[DFT (PBE)] metallic silver, slab model of the (001) surface, thickness ≈ 12 Å, Au substituted for the outermost Ag: work function = 5.03 eV
[DFT (PBEsol)] TiHf₂C₂O [I4/mmm, tetragonal], (110) slab, 6.8 Å thick: work function = 3.20 eV
[r²SCAN+rVV10] AlTiAs [Fdd2, orthorhombic], (010) slab, 6.7 Å thick: work function = 3.99 eV
[DFT-LDA] AlB2-type CrB2 [P6/mmm], (11-20) surface, 7.4 Å film: work function = 5.81 eV [observed: CrB2 (hexagonal, P6/mmm): work function = 3.4 eV]
[DFT (PBEsol)] AlNiRuTa [P4mm, tetragonal], (110) slab, 6.4 Å thick: work function = 4.58 eV
[revPBE] rutile hafnium(IV) oxide [P4₂/mnm, tetragonal], (110) slab, 3.5 Å thick: work function = 5.68 eV [observed: HfO2 (phase not stated): work function = 2.82 eV (apparent (Richardson) work function, above 1500 K, thermionic emission)]
[DFT-LDA] Mo₃TaN₄, slab model of the (101̄0) surface, thickness ≈ 7 Å, As substituted for the outermost N: work function = 5.27 eV
[DFT-LDA] alpha-MoSi2 [I4/mmm], (110) surface, 9.1 Å film: work function = 4.71 eV [observed: MoSi2 (I4/mmm): work function = 4.73 eV]